Formula & Symmetry & System & Functional & Remark & Result \\
\hline
SrCaO4 & #12 & - & PBEsol & - & cell volume per atom 13.6 Å^3/atom \\
PtCoGeSi & #99 & in the unit cell of PtTiGeSi & MVS & doubtful & N(E) within ~0.2 eV of EF 0.651 states/eV per atom; spin polarisation near the Fermi level -70.08 % \\